Calculated properties

the tetragonal TiAgAl2(100) surface (space group I-4m2) (9.7 Å thick) was studied in PBEsol+SOC, where its E_surf equals 1.79 J m-2. the cubic YPdNiIn(110) surface (space group F-43m) (9.3 Å thick) was studied in PBEsol, where its E_surf equals 1.15 J m-2. The (101) surface of Ca4PtAu (space group P4/mmm) (4.0 Å film) was studied in mBEEF (remark: doubtful: it includes the strain energy of another functional's geometry), where its E_surf equals 0.49 J m-2. Within PBEsol, the tetragonal Ti2VGe2(100) surface (space group P4/mbm) (6.5 Å thick) is found to have an E_surf of 2.52 J m-2. Within HSE06, the (001) surface of Ti3CuAl2 (space group P2/m) (20.5 Å film) (remark: doubtful: it includes the strain energy of another functional's geometry) is found to have an E_surf of 1.95 J m-2. The (100) surface of ScRhCuSi2 (space group I-4m2) (7.7 Å film) was studied in PET-OMAD-S (machine-learned potential), where its E_surf equals 1.81 J m-2. the tetragonal BaRh2Ge2(101) surface (space group I4/mmm) (3.9 Å thick) was studied in HISS (remark: doubtful: it includes the strain energy of another functional's geometry), where its E_surf equals 1.28 J m-2. Within EAM (force field), the cubic MgZrCo2(110) surface (space group Fm-3m) (8.6 Å thick) is found to have an E_surf of 1.46 J m-2. Within PET-OMat-S (machine-learned potential), the monoclinic CaMnF6(010) surface (space group C2/m) (8.6 Å thick) is found to have an E_surf of 0.59 J m-2. the tetragonal MgLu2Ge2(100) surface (space group P4/mbm) (10.6 Å thick) was studied in PET-OMAD-S (machine-learned potential), where its E_surf equals 1.33 J m-2. Within PBEsol, the trigonal V3CrAl2C2(11-20) surface (space group P3m1) (4.3 Å thick) is found to have an E_surf of 3.00 J m-2. Within HSE06, the trigonal Pt2NiCuAl6(11-20) surface (space group P3m1) (6.2 Å thick) (remark: doubtful: it includes the strain energy of another functional's geometry) is found to have an E_surf of 1.55 J m-2. Within HSE06, the orthorhombic Sr2Cu3O5(100) surface (space group Cmmm) (7.8 Å thick) (remark: doubtful: it includes the strain energy of another functional's geometry) is found to have an E_surf of 0.84 J m-2. the tetragonal Ti3WRu2(110) surface (space group P4/mmm) (8.7 Å thick) was studied in LDA (VWN) (remark: doubtful: it includes the strain energy of another functional's geometry), where its E_surf equals 2.98 J m-2. the tetragonal SrCaCr2O8(100) surface (space group I-4m2) (7.4 Å thick) was studied in r2SCAN, where its E_surf equals 0.34 J m-2. Within r2SCAN, the (110) surface of VN (space group I41md) (5.6 Å film) is found to have an E_surf of 3.33 J m-2.